compound; case; functional; D(E) averaged from about 0.2 eV below to about 0.2 eV above EF [states/eV per atom]; spin polarization near the Fermi level [%]; highest spin moment of any atom [μB]
Hf2Se; (0001) film, about 12 Å thick, with Ti for the outermost Hf; MS1; 0.730; 27.43; 0.984